Computed values

[HSE] MgPrGa in P-62m: magnetization M = 0.68 μ_B/atom
[r²SCAN] (110) Mn₂Fe₃Co₂ surface in C2/m, monoclinic, 11.4 Å film: average nearest-neighbor distance = 2.410 angstrom, extent of the slab's atomic coordinates along the surface normal = 10.84 angstrom, minimum interatomic distance = 2.270 angstrom
[r²SCAN] Sc₆Au₅Ag, (010) film, about 7 Å thick ({110} on the underlying cubic axes), with Cu for the outermost Au: E_vac − EF = 3.42 eV
[AM05] MgCu₃Zn₉ in P1̄, triclinic: electronic DOS in a window of about ±0.4 eV centered on the Fermi energy = 0.287 states/eV per atom